| Crystal | Case | Functional | Remark | Surface density of contacts between the film's Zr and the electrode's Al [per nm²] | Minimum distance between Zr in the film and Al in the electrode [Å] | Average Zr(film)–Al(electrode) bond length [Å] | Surface density of contacts between the film's Hf and the electrode's Al [per nm²] | Minimum distance between Hf in the film and Al in the electrode [Å] | Average Hf(film)–Al(electrode) bond length [Å] |
|---|---|---|---|---|---|---|---|---|---|
| short-circuited RuAl(110)/Hf0.5Zr0.5O2(001)/RuAl(110) capacitor with a ferroelectric Pca2_1 film | 8 cation planes thick, ordered alloy, CsCl-type RuAl strained to fit the film, abrupt single-domain model, polarization counted from cubic fluorite, with 1/2 H added for each outermost cation at its top interface, polarized toward the top interface, at the interface that the polarization points away from | r²SCAN+rVV10 | not checked against measurements | 2.5 | 2.97 | 2.99 | 5.0 | 3.08 | 3.24 |